First-principles data

compound, system, method, remark, (+1/0) charge transition level above the a-La₂O₃ VBM [eV]
"near-interfacial V_O in an amorphous La₂O₃/SiO₂ bilayer, both layers amorphous", "d = 2.9 Å from interface 2 into a-La₂O₃, local coordination 4 × La", r²SCAN, one site in one model; the glass itself may hold the carrier; includes a wider rearrangement of the stack; the carrier is trapped on other atoms nearby; not converged with the cell's size; the same calculation in HSE06 missed its lab check, 3.64